First-principles data

| Compound | Symmetry | Case | Theory | Remark | Result |
|---|---|---|---|---|---|
| wurtzite GaN | P63mc | Na on Ga's site, net spin 2 μB at charge 0 and 1 μB at charge -1 | DD-r2SCAN | - | configuration-coordinate difference ΔQ between the q = 0 and q = -1 equilibrium geometries 1.74 amu^½ Å; max. atomic displacement, 0/-1 0.11 Å |
| α-quartz SiO2 | P3_221 | C_i, total magnetization (μB): 1 for q = -1, 0 for q = -2 | DD-r2SCAN | - | configuration-coordinate difference ΔQ between the q = -1 and q = -2 equilibrium geometries 1.89 amu^½ Å; max. atomic displacement, -1/-2 0.17 Å |
| wurtzite ZnO | P6_3mc | N_O, total magnetization (μB): 1 for q = 0, 0 for q = -1 | r2SCAN meta-GGA | this level is far from its measurements | configuration-coordinate difference ΔQ between the q = 0 and q = -1 equilibrium geometries 2.06 amu^½ Å; max. atomic displacement, 0/-1 0.09 Å |
| an O vacancy near the interface of amorphous HfO2 on monolayer WS2 | - | 6.1 Å into the amorphous HfO2 from interface 1, at a site bonded to 3 Hf | HSE06+D3(BJ) | one site in one model; one charge is only metastable; includes a wider rearrangement of the stack; not converged with the cell's size; a lower structure may be missing; this method missed its lab check; includes rebonding | configuration-coordinate difference ΔQ between the +2 and 0 charge states 28.1 amu^½ Å |